First-principles data

rVV10 predicts that ScGe2GaTe5 (space group P3m1) (+2% biaxial strain in the (0001) plane) has a DOS within ~0.2 eV of EF of 0.418 states/eV per atom and a mean in-plane stress σ∥ (positive = tensile) of 1.101 GPa.